Computed values

gaseous Ti(vinyl)(NMe2)3, name: tris(dimethylamido)(vinyl)titanium by ωB97X-D3(BJ) → Hirshfeld charge on Ti 0.48 e, total Hirshfeld charge on the vinyl (C2H3) moiety -0.22 e, sum of Hirshfeld atomic charges within each NMe2 ligand -0.08 e